tetragonal SrAu3Ge (No. 129) (r2SCAN structure) was studied in r2SCAN + Boltzmann transport with a constant mean free path (remark: not checked against measurements), where its transverse Lorentz-force magnetoresistance Δρ/ρ (mean over three axes, B × MFP = 100 T nm) equals 2.2 %, its transverse Lorentz-force magnetoresistance Δρ/ρ (mean over three axes, B × MFP = 1000 T nm) equals 54 %, its orbital Δρ∥/ρ0 averaged over three axes at Bℓ = 100 T·nm equals 1.0 % and its orbital Δρ∥/ρ0 averaged over three axes at Bℓ = 1000 T·nm equals 22 %.
Within unimolecular rate theory on r2SCAN-D4//PBE0-D3(BJ), gaseous tmeda (10 Pa in 100 Pa of N2, tmeda: tetramethylethylenediamine) (remark: the same calculation in ωB97M-V missed its lab check on main-group rates) is found to have a log k upper limit (base 10, k in s⁻¹) for total one-step unimolecular decomposition at 100 °C of -16.1, a log k upper limit (base 10, k in s⁻¹) for total one-step unimolecular decomposition at 200 °C of -8.2, a log k upper limit (base 10, k in s⁻¹) for total one-step unimolecular decomposition at 300 °C of -3.1, a log k upper limit (base 10, k in s⁻¹) for total one-step unimolecular decomposition at 400 °C of 0.6 and a temperature at which the upper bound on the total single-step unimolecular decomposition rate constant reaches 0.01 s⁻¹ of 325 °C.
the elementary step cyclo[C(CC)CHCHC(CH)CHCH]* + O* -> cyclo[C(C)CHCHC(CC)CHCH]* + OH* on the Ru(0001) surface was studied in rev-vdW-DF2, where its carbon-hydrogen distance in the activated complex (bond being broken) equals 1.45 Å, its r(H···O) of the newly forming bond in the transition structure equals 1.27 Å, its abs(ν_imag) at the TS, rigid slab equals 1576 cm⁻¹, its net Bader charge of the adsorbate at the transition state equals -2.07 e and its zero-point energy correction to the forward activation energy equals -0.15 eV.
The reaction Ge2H6(g) → GeH3* + GeH3* (dissociative adsorption; GeH3 goes to the Ge atom and GeH3 to the Si atom) at two neighbouring rebonded atoms at a step's foot (bare Si and bare Ge) on otherwise H-covered Si(001)-2×1 with rebonded SB steps (4.73 nm² cell) was studied in r2SCAN+rVV10 (remark: not checked against measurements), where its E_ads before reaction (negative = bound) equals -0.61 eV and its reaction energy for the lowest-energy site found, from separated reactants to product equals -2.55 eV.
the gas-phase reaction GaMe2(OEt) → GaMe(OEt) + Me was studied in CCSD(T)//PBE0-D3(BJ) (remark: not checked against measurements), where its bond dissociation enthalpy at 298 K equals 317.1 kJ/mol.
One CH4 molecule in organosilicate glass (SiCOH) with CH2 as a quarter of its bridges (modelled as Si32C16O48H32) was studied in transition-state theory on r2SCAN on r2SCAN+rVV10 geometries (remark: not checked against measurements; the glass is a bond-switching model; uncertain by an order of magnitude or more; a real film may be far more permeable; in some cells one of the path's saddles is unconfirmed, so the barrier may be too low), where its 5-cell median of log₁₀ permeability at 25 °C in the dilute limit, with permeability in mol·m/(m²·s·Pa) equals -34.9, its 5-cell median of log₁₀ permeability at 200 °C in the dilute limit, with permeability in mol·m/(m²·s·Pa) equals -27.4 and its 5-cell median of log₁₀ permeability at 400 °C in the dilute limit, with permeability in mol·m/(m²·s·Pa) equals -23.5.
Within r2SCAN+rVV10, pseudomorphic vanadium on a bare ZrN (100) surface is found to have a biaxial misfit strain relative to the film's own bcc (100) plane (tensile positive) of 8.8 %.
HI on α-cristobalite SiO2(101) with 4.9 single silanols per nm² (coverage 0.61 per nm², intact) was studied in rev-vdW-DF2//r2SCAN+rVV10 (remark: the same calculation in r2SCAN+rVV10 missed its lab check), where its adsorption energy (negative if bound) equals -0.32 eV.
A surface O atom (bonded to H and Ga, and to Zr of the adsorbate; 0.7 Å below the adsorbate-free surface's top heavy atom) beside intact adsorbed ZrCl4 on amorphous InGaZnO4 surface with OH at an areal density of 6.9 nm⁻² (coverage 0.86 per nm²) was studied in HSE06 ΔSCF on r2SCAN+rVV10 geometries (remark: its lab check passed, but had no case like this; one small patch, and a learned potential made the glass; the surface is metastable, as it has a lower form; a bond of the surface opens), where its O 1s BE (vs. E_vac of the adsorbate-free surface, one-point calibration to experiment) equals 536.80 eV and its binding energy offset of the oxygen 1s photoemission peak from the substrate's own peak equals 2.26 eV.
Within transition-state theory on HSE06-D3(BJ)//r2SCAN+rVV10, the reaction C6H15OSi* + H* → C6H16OSi at a full inhibitor layer of butyl(dimethylamino)dimethylsilane (bound by SiMe2(nBu)(NMe2) + H* → SiC6H15* + C2H7N; 2.7 per nm²) on amorphous Al2O3 with 7.2 OH per nm² (1.11 nm² cell) (remark: r2SCAN+rVV10 missed its lab check on layers' densities and losses; one patch of a glass that a learned potential made; the slab has a lower form) is found to have a common logarithm of the net per-site reaction rate in s⁻¹ at 150 °C, competition from other reactions ignored of 1.2, a common logarithm of the net per-site reaction rate in s⁻¹ at 250 °C, competition from other reactions ignored of 4.7, a common logarithm of the net per-site reaction rate in s⁻¹ at 350 °C, competition from other reactions ignored of 7.1 and a common logarithm of the net per-site reaction rate in s⁻¹ at 450 °C, competition from other reactions ignored of 8.7.
A vanadium-for-Si substitution in 4H-SiC (on the quasi-cubic site of Si, net spin 0 μB at charge +1 and 1 μB at charge 0) was studied in DFT-r2SCAN (remark: such values missed their lab check), where its energy released on relaxing charge state +1 from the equilibrium geometry of charge state 0 to its own equals 0.32 eV, its electron–phonon coupling strength (Huang–Rhys factor) in charge state +1, from the geometry of charge state 0 equals 3.7, its effective vibrational quantum ħΩ at charge +1 along the generalized coordinate Q between charge states +1 and 0 equals 78 meV, its energy released on relaxing charge state 0 from the equilibrium geometry of charge state +1 to its own equals 0.32 eV, its electron–phonon coupling strength (Huang–Rhys factor) in charge state 0, from the geometry of charge state +1 equals 3.7 and its effective vibrational quantum ħΩ at charge 0 along the generalized coordinate Q between charge states +1 and 0 equals 77 meV.
a 5-layer stack of WSe2 in AbA CaC BcB AbA BaB stacking (sites lettered from the bottom, anions in capitals) was studied in r2SCAN+rVV10, where its distance between neighboring atomic planes at the interface of layers 1 and 2 from the bottom equals 3.280 Å, its distance between neighboring atomic planes at the interface of layers 2 and 3 from the bottom equals 3.271 Å, its distance between neighboring atomic planes at the interface of layers 3 and 4 from the bottom equals 3.273 Å and its distance between neighboring atomic planes at the interface of layers 4 and 5 from the bottom equals 3.267 Å.
Within RPBE//rev-vdW-DF2, an adlayer of SiH on the Si-terminated (10-12) surface of TaSi2 (1.53 nm² cell) (remark: not checked against measurements; the surface itself rearranges) is found to have an average formation energy per adsorbate with respect to SiH4 and H2 gases, 7.9 adsorbates/nm² of -0.20 eV and an average formation energy per adsorbate with respect to SiH4 and H2 gases, 11.8 adsorbates/nm² of 0.04 eV.
ethylenediamine-assisted hydrolysis of the Ge–Si bond in GeH2(SiH3)-SiH3 (SiGe cluster model) in aqueous solution (3 further explicit waters, etchant at 1 mol/L, direct path with no adduct) was studied in ωB97M-V/C-PCM//B3LYP-D4 (remark: this method missed its lab check), where its relative Gibbs energy of the pre-reactive complex (25 °C, separated reactants as zero) equals 31.5 kJ/mol, its ΔG(INT) relative to isolated reactants (bond cleaved, new group on central atom, T = 25 °C) equals 135.8 kJ/mol, its TS2 free energy referenced to the free reactants (H-transfer step, T = 25 °C) equals 142.3 kJ/mol and its free energy of the product complex with respect to the isolated reactants at 25 °C equals 33.8 kJ/mol.
Within r2SCAN-D4//ωB97X-D3(BJ), the removal of one chlorine atom from an isolated Al(SiCl3)Cl2 molecule to leave Al(SiCl3)Cl (remark: not checked against measurements) is found to have a BDE(0 K) of 4.85 eV.
SiH2F2 adsorbed on Si-terminated ZrSi2(021) (axes c < a < b) was studied in r2SCAN+rVV10//rev-vdW-DF2 (remark: the same calculation in rev-vdW-DF2 missed its lab check), where its adsorption energy E_ads (negative = bound) equals -0.37 eV and its formation energy referenced to gas-phase HF, SiH4 and H2 equals -2.98 eV.
the gas-phase dissociation RhCp(C2Me2)⁺ → RhCp + MeC≡CMe⁺ (C2Me2: 2-butyne) was studied in ωB97M-V//ωB97X-D3(BJ) (remark: not checked against measurements), where its dissociation energy D_0 equals 4.60 eV.
Within harmonic transition-state theory on r2SCAN+rVV10//rev-vdW-DF2, the reaction SiH2Br2* → SiHBr2* + H* on Mo(110) (remark: the same calculation in rev-vdW-DF2 missed its lab check on barriers; it probably has a faster way to split; the saddle is mainly another motion than the bond's breaking; further bonds break past the saddle) is found to have a log10 of the forward rate coefficient in s⁻¹ at 200 °C of 11.3, a log10 of the forward rate coefficient in s⁻¹ at 300 °C of 11.6, a log10 of the forward rate coefficient in s⁻¹ at 400 °C of 11.8, a lg(k_rev/s⁻¹) at 300 °C, site-normalised, unit coverages of 10.9 and a log10 of the reaction probability per gas-surface collision at 300 °C of 0.0.
Within DFT-HSE06, a Ga dangling bond (backed by three As) with added F near the interface of Al2O3 on In0.5Ga0.5As(110) (1.1 Å into the In0.5Ga0.5As from interface 1, the upper (110) face of In0.5Ga0.5As against Al2O3) (remark: one site in one model; the site was built around H, so may be tight; a lower structure may be missing; the passivant also bonds to other atoms; not checked against measurements) is found to have a binding energy (positive if bound) relative to interstitial F 8.0 Å into the In0.5Ga0.5As (Fermi level at the VBM of In0.5Ga0.5As) of 2.20 eV, a binding energy (positive if bound) relative to interstitial F 8.0 Å into the In0.5Ga0.5As (Fermi level at mid-gap of In0.5Ga0.5As) of 2.20 eV and a binding energy (positive if bound) relative to interstitial F 8.0 Å into the In0.5Ga0.5As (Fermi level at the CBM of In0.5Ga0.5As) of 2.20 eV.
Within PBEsol ΔSCF on HSE06 geometries, an O atom (bonded to 1 H at 0.96 Å and 2 Hf at 2.10 to 2.15 Å; bonded to the added H; 0.5 Å into the monoclinic HfO2 from the interface) at interstitial H (charge +1; 0.4 Å into the amorphous SiO2 from the interface) in a stack of HfO2 (monoclinic, (001) orientation) on SiO2 (amorphous) (remark: atoms' shifts narrowly missed their lab check; one small model of the interface) is found to have an O 1s chemical shift relative to the same atom in the absence of the defect of 2.53 eV, an O 1s initial-state shift referenced to the same atom without the defect of 1.69 eV and a core-hole screening contribution to the O 1s shift with respect to the same atom in the absence of the defect of 0.84 eV.
An O atom (bonded to 3 In; 2.84 Å from the defect) at an O vacancy holding one H (charge +1; as H on metal; the missing O was bonded to 3 In and 1 Zn; nearest metals Zn at 1.9 Å, In at 2.2 Å, In at 2.4 Å, In at 2.6 Å and In at 3.5 Å) in amorphous In-Ga-Zn oxide (In:Ga:Zn = 2:1:1) was studied in HSE06 on r2SCAN geometries (remark: such values missed their lab check; a learned potential made the glass), where its ¹⁷O quadrupolar coupling constant C_Q equals 6.60 MHz.
zb-AlN:Hf with Hf on 12.5% of cation sites and compensating cation vacancies on 4.17% (stress-free, one quasi-random Al40Hf6N48 cell) was studied in r2SCAN+rVV10, where its cell volume normalised by the number of cation sites equals 21.67 Å^3.
the reaction SiBr3CH3* → SiBr2CH3* + Br* on Si-terminated tetragonal WSi2(112) was studied in optB88-vdW//rev-vdW-DF2 (remark: the same calculation in rev-vdW-DF2 missed its lab check), where its barrier height from the adsorbed reactant to the transition state equals 0.50 eV and its transition-state level on the energy profile, with the gas-phase reactant as zero equals -0.14 eV.
Within rev-vdW-DF2, PO/Pt(111) is found to have a Bader net charge Q_ads of 0.33 e, a work function shift on adsorption at 1 adsorbate per 1.29 nm² of 0.42 eV and a highest harmonic vibrational frequency of the adsorbate of 1217 cm⁻¹.
Within DFT-PBEsol, the fcc Al Σ11(332)[1-10] STGB (remark: not checked against measurements) is found to have an interfacial work of separation of 1.64 J/m2.
Within DFT-PBEsol, a 3-atom Ir cluster on bare C54-TiSi2(001) (lowest form found, including any reaction with the surface) (remark: the same calculation in r2SCAN+rVV10 missed its lab check; may include a change of the surface itself; it reacts with the surface, and a lower structure may well be missing; the thin slab distorts; the surface is metastable, as it has a lower form) is found to have an energy per atom to break the cluster up completely into isolated adatoms on the surface of -0.40 eV, an excess energy per atom relative to the bulk metal of -0.50 eV and a binding energy per atom relative to free atoms (positive = bound) of 8.87 eV.
Within RPBE, Rh(111) under 3% of biaxial tension is found to have a WF of 4.87 eV.
Within PBEsol + Boltzmann transport with electron-phonon scattering, full-Heusler ScNi2In (remark: the same calculation in r2SCAN missed its lab check on Hall coefficients for a constant mean free path) is found to have an ordinary low-field Hall coefficient RH at 295 K (negative for electrons) of 0.736 ×10⁻¹⁰ m³/C and a phonon-limited Hall mobility μH at 295 K of 5.3 cm²/(V s).
molecular O2 trapped interstitially in an amorphous In/Ga/Zn oxide, In:Ga:Zn = 5:1:6 (Fermi level at the conduction band minimum, against O2 gas) was studied in DFT-r2SCAN (remark: a learned potential made the glass; not checked against measurements, and a related check on crystals missed; without dispersion), where its standard deviation σ of ΔEf(q = 0) over sites adjoining voids equals 0.23 eV, its standard deviation σ of ΔEf(q = -1) over sites adjoining voids equals 0.21 eV and its standard deviation σ of ΔEf(q = -2) over sites adjoining voids equals 0.22 eV.
An N atom (in C2H11AlHfN3; bonded to 2 H, Al and Hf) of the adsorbed product of the step Hf-N-H* + AlMe3 → Hf-N-AlMe2* + CH4 (earlier: HfCl4 binds at N-H and loses Cl as HCl, then NH3 replaces the grafted group's Cl with NH2, releasing HCl (three times)) on β-Si3N4(0001) with 6.0 NH2 and 6.0 NH per nm² (coverage 0.67 per nm²) was studied in r2SCAN ΔSCF on r2SCAN+rVV10 geometries (remark: not checked against measurements; the product may have lower forms), where its N 1s binding energy shift relative to N bonded to 3 H in gas-phase NH3 equals -3.66 eV, its initial-state N 1s chemical shift referenced to N bonded to 3 H atoms in the free NH3 molecule equals -1.23 eV and its N 1s core-level shift minus its initial-state part, relative to N bonded to 3 H in gas-phase NH3 equals -2.43 eV.
Within ωB97M(2)//PBE0-D3(BJ), the gas-phase reaction Fe(chd)(CO)3 → Fe(CO)3 + chd (chd: 1,3-cyclohexadiene) (remark: not checked against measurements; far from the other functionals) is found to have a bond dissociation enthalpy at 298 K of 417.3 kJ/mol.
the gas-phase dissociative ionization e⁻ + iPrNH2 → CH3CH(CH2)NH2 + H⁺ + 2 e⁻ (parent molecule: isopropylamine) was studied in CCSD(T)//ωB97X-D3(BJ), where its Eth (thermochemical, 0 K) equals 17.94 eV.